First-principles data

amorphous InGaZnO4 surface with an OH density of 6.9 nm⁻², etch step *Ga + *OH + HF(g) + HF(g) → *Ga-F + HF(g) + H2O(g) (HF turning OH into H2O, with a second HF as the proton's relay, with its F going to Ga), lateral cell area of 1.16 nm² by r2SCAN+rVV10 (remark: one patch of a glass that a learned potential made; the surface is metastable, as it has a lower form) => length of the new Ga-F bond in the product 1.75 Å